First-principles data

According to scalar-relativistic Hartree-Fock, the vanadium–lanthanum neutral-atom pair in isolation (lowest electronic state found, relative to the separated-atom limit) (remark: not checked against measurements) has a potential energy of interaction with the atoms 0.3 Å apart of 8119.9 eV, a potential energy of interaction with the atoms 0.35 Å apart of 5489.7 eV, a potential energy of interaction with the atoms 0.4 Å apart of 3874.4 eV, a potential energy of interaction with the atoms 0.45 Å apart of 2792.0 eV, a potential energy of interaction with the atoms 0.5 Å apart of 2008.8 eV and a potential energy of interaction with the atoms 0.6 Å apart of 1084.8 eV.
According to scalar-relativistic Hartree-Fock, the aluminum–krypton neutral-atom pair in isolation (lowest electronic state found, relative to the separated-atom limit) (remark: not checked against measurements) has a potential energy of interaction with the atoms 0.5 Å apart of 985.7 eV, a potential energy of interaction with the atoms 0.6 Å apart of 567.0 eV, a potential energy of interaction with the atoms 0.7 Å apart of 336.0 eV, a potential energy of interaction with the atoms 0.8 Å apart of 213.0 eV, a potential energy of interaction with the atoms 0.9 Å apart of 143.1 eV and a potential energy of interaction with the atoms 1 Å apart of 100.0 eV.
According to scalar-relativistic PBE0, the silicon–krypton neutral-atom pair in isolation (lowest electronic state found, relative to the separated-atom limit) (remark: not checked against measurements) has a potential energy of interaction with the atoms 1.8 Å apart of 4.710 eV, a potential energy of interaction with the atoms 2 Å apart of 2.083 eV, a potential energy of interaction with the atoms 2.2 Å apart of 0.862 eV, a potential energy of interaction with the atoms 2.4 Å apart of 0.298 eV, a potential energy of interaction with the atoms 2.6 Å apart of 0.051 eV and a potential energy of interaction with the atoms 2.8 Å apart of -0.045 eV.
According to scalar-relativistic r2SCAN, the calcium–krypton neutral-atom pair in isolation (lowest electronic state found, relative to the separated-atom limit) (remark: not checked against measurements) has a potential energy of interaction with the atoms 1.2 Å apart of 67.77 eV, a potential energy of interaction with the atoms 1.3 Å apart of 48.48 eV, a potential energy of interaction with the atoms 1.4 Å apart of 34.55 eV, a potential energy of interaction with the atoms 1.5 Å apart of 24.74 eV, a potential energy of interaction with the atoms 1.6 Å apart of 17.73 eV and a potential energy of interaction with the atoms 1.8 Å apart of 9.031 eV.
According to scalar-relativistic r2SCAN, an isolated pair of neutral B and Au atoms (lowest electronic state found, relative to the separate atoms) (remark: not checked against measurements) has a potential energy of interaction with the atoms 1.1 Å apart of 23.87 eV, a potential energy of interaction with the atoms 1.2 Å apart of 12.84 eV, a potential energy of interaction with the atoms 1.3 Å apart of 5.944 eV, a potential energy of interaction with the atoms 1.4 Å apart of 1.631 eV, a potential energy of interaction with the atoms 1.5 Å apart of -1.026 eV and a potential energy of interaction with the atoms 1.6 Å apart of -2.603 eV.
According to scalar-relativistic CCSD(T), an isolated pair of neutral K and Ge atoms (lowest electronic state found, relative to the separate atoms) (remark: not checked against measurements) has a potential energy of interaction with the atoms 1.8 Å apart of 5.524 eV, a potential energy of interaction with the atoms 2 Å apart of 2.772 eV, a potential energy of interaction with the atoms 2.2 Å apart of 0.913 eV, a potential energy of interaction with the atoms 2.4 Å apart of -0.320 eV and a potential energy of interaction with the atoms 2.6 Å apart of -0.994 eV.
At the scalar-relativistic MP2 level, the chromium–indium neutral-atom pair in isolation (lowest electronic state found, relative to the separated-atom limit) (remark: not checked against measurements) shows a potential energy of interaction with the atoms 1.5 Å apart of 20.62 eV, a potential energy of interaction with the atoms 1.6 Å apart of 13.77 eV, a potential energy of interaction with the atoms 1.8 Å apart of 5.876 eV, a potential energy of interaction with the atoms 2 Å apart of 2.142 eV, a potential energy of interaction with the atoms 2.2 Å apart of 0.294 eV and a potential energy of interaction with the atoms 2.4 Å apart of -0.353 eV.
According to scalar-relativistic ωB97M-V, the molybdenum–tantalum neutral-atom pair in isolation (lowest electronic state found, relative to the separated-atom limit) (remark: not checked against measurements) has a potential energy of interaction with the atoms 0.8 Å apart of 604.1 eV, a potential energy of interaction with the atoms 0.9 Å apart of 356.2 eV and a potential energy of interaction with the atoms 1 Å apart of 211.2 eV.
At the scalar-relativistic ωB97M-V level, the indium–lutetium neutral-atom pair in isolation (lowest electronic state found, relative to the separated-atom limit) (remark: not checked against measurements) shows a potential energy of interaction with the atoms 0.4 Å apart of 7787.3 eV, a potential energy of interaction with the atoms 0.45 Å apart of 5368.3 eV, a potential energy of interaction with the atoms 0.5 Å apart of 3783.4 eV, a potential energy of interaction with the atoms 0.6 Å apart of 2033.8 eV, a potential energy of interaction with the atoms 0.7 Å apart of 1161.7 eV and a potential energy of interaction with the atoms 0.8 Å apart of 680.4 eV.
At the scalar-relativistic PBE0 level, the arsenic–osmium neutral-atom pair in isolation (lowest electronic state found, relative to the separated-atom limit) (remark: not checked against measurements) shows a potential energy of interaction with the atoms 0.35 Å apart of 8604.8 eV, a potential energy of interaction with the atoms 0.4 Å apart of 5871.6 eV, a potential energy of interaction with the atoms 0.45 Å apart of 4139.0 eV, a potential energy of interaction with the atoms 0.5 Å apart of 2968.9 eV, a potential energy of interaction with the atoms 0.6 Å apart of 1550.6 eV and a potential energy of interaction with the atoms 0.7 Å apart of 857.7 eV.
According to scalar-relativistic Hartree-Fock, the vanadium–indium neutral-atom pair in isolation (lowest electronic state found, relative to the separated-atom limit) (remark: not checked against measurements) has a potential energy of interaction with the atoms 1.2 Å apart of 71.84 eV, a potential energy of interaction with the atoms 1.3 Å apart of 48.87 eV, a potential energy of interaction with the atoms 1.4 Å apart of 33.64 eV, a potential energy of interaction with the atoms 1.5 Å apart of 23.42 eV, a potential energy of interaction with the atoms 1.6 Å apart of 16.51 eV and a potential energy of interaction with the atoms 1.8 Å apart of 8.095 eV.
According to scalar-relativistic MP2, the fluorine–lanthanum neutral-atom pair in isolation (lowest electronic state found, relative to the separated-atom limit) (remark: not checked against measurements) has a potential energy of interaction with the atoms 0.2 Å apart of 9018.5 eV, a potential energy of interaction with the atoms 0.25 Å apart of 5539.9 eV, a potential energy of interaction with the atoms 0.3 Å apart of 3665.4 eV, a potential energy of interaction with the atoms 0.4 Å apart of 1804.0 eV, a potential energy of interaction with the atoms 0.45 Å apart of 1297.6 eV and a potential energy of interaction with the atoms 0.5 Å apart of 953.5 eV.
According to scalar-relativistic PBE0, the silicon–yttrium neutral-atom pair in isolation (lowest electronic state found, relative to the separated-atom limit) (remark: not checked against measurements) has a potential energy of interaction with the atoms 1.8 Å apart of 2.212 eV, a potential energy of interaction with the atoms 2 Å apart of -0.579 eV and a potential energy of interaction with the atoms 2.2 Å apart of -1.694 eV.
At the scalar-relativistic Hartree-Fock level, the tin–iodine neutral-atom pair in isolation (lowest electronic state found, relative to the separated-atom limit) (remark: not checked against measurements) shows a potential energy of interaction with the atoms 0.35 Å apart of 9642.2 eV, a potential energy of interaction with the atoms 0.4 Å apart of 6756.5 eV, a potential energy of interaction with the atoms 0.45 Å apart of 4908.3 eV, a potential energy of interaction with the atoms 0.5 Å apart of 3642.4 eV, a potential energy of interaction with the atoms 0.6 Å apart of 2066.7 eV and a potential energy of interaction with the atoms 0.7 Å apart of 1221.0 eV.
At the scalar-relativistic CCSD(T) level, the indium–gold neutral-atom pair in isolation (lowest electronic state found, relative to the separated-atom limit) (remark: not checked against measurements) shows a potential energy of interaction with the atoms 1.5 Å apart of 36.15 eV, a potential energy of interaction with the atoms 1.6 Å apart of 22.22 eV, a potential energy of interaction with the atoms 1.8 Å apart of 7.113 eV, a potential energy of interaction with the atoms 2 Å apart of 0.677 eV, a potential energy of interaction with the atoms 2.2 Å apart of -1.945 eV and a potential energy of interaction with the atoms 2.4 Å apart of -2.880 eV.
At the scalar-relativistic r2SCAN level, the krypton–tungsten neutral-atom pair in isolation (lowest electronic state found, relative to the separated-atom limit) (remark: not checked against measurements; lacks spin-orbit coupling, which matters here) shows a potential energy of interaction with the atoms 1.8 Å apart of 8.879 eV, a potential energy of interaction with the atoms 2 Å apart of 4.255 eV, a potential energy of interaction with the atoms 2.2 Å apart of 2.167 eV, a potential energy of interaction with the atoms 2.4 Å apart of 1.030 eV, a potential energy of interaction with the atoms 2.6 Å apart of 0.491 eV and a potential energy of interaction with the atoms 2.8 Å apart of 0.228 eV.